Calculated properties

- zinc blende GaP, gallium–phosphorus divacancy, charge 0, atom: P with 3 Ga at 2.31 to 2.33 Å, 2.1 Å from the defect: r²SCAN net Bader charge on P in the ground state -0.68 e, defect-induced change in the Bader charge on phosphorus 0.12 e